Computed values

MgCd₄ZnS₆ in #156, biaxial ε_∥ = -1.2%, (10-10) plane by r2SCAN → hole eff. mass (directional harmonic avg.) 0.539 m0, E_strain 2.061 meV/atom, mean biaxial stress (tension positive) -1.059 GPa
TlYS2 in R-3m by RPBE → hole eff. mass (directional harmonic avg.) 0.391 m0
CaCO₃ in #62, biaxial ε_∥ = -1.6%, (001) plane by LDA → hole eff. mass (directional harmonic avg.) 2.542 m0
ordered In₀.₅Al₀.₅P in #156, under uniaxial strain of +3% in the [1-100] direction, other dimensions fixed by PBEsol → hole eff. mass (directional harmonic avg.) 0.251 m0, E_strain 7.918 meV/atom, axial stress under uniaxial loading (tensile positive) 3.814 GPa